| Crystal | Symmetry | System | Method | Result |
|---|---|---|---|---|
| CoNi<sub>3</sub>Si<sub>4</sub> | R3, rhombohedral | uniaxial [0001] strain of -1% | PET-MAD-S 1.6 (machine-learned potential) | energy relative to the unstrained structure 0.413 meV atom⁻¹; uniaxial stress (+ tensile, − compressive) -1.271 GPa |
| W<sub>2</sub>MoSi<sub>6</sub> | C222, orthorhombic | uniaxial [001] strain of -0.5% | CHGNet 0.3.0 (machine-learned potential) | energy relative to the unstrained structure 0.086 meV atom⁻¹; uniaxial stress (+ tensile, − compressive) -0.442 GPa |
| β-Ge3N4 | P63/m | +2.4% biaxial strain in the (0001) plane | SevenNet-0 (machine-learned potential) | energy relative to the unstrained structure 15.04 meV atom⁻¹; avg. in-plane stress (+ = tension) 7.679 GPa |
| CrCTe | Pmn21 | +1% biaxial strain in the (010) plane | MACE-MPA-0 (machine-learned potential) | energy relative to the unstrained structure 1.082 meV atom⁻¹; avg. in-plane stress (+ = tension) 1.100 GPa |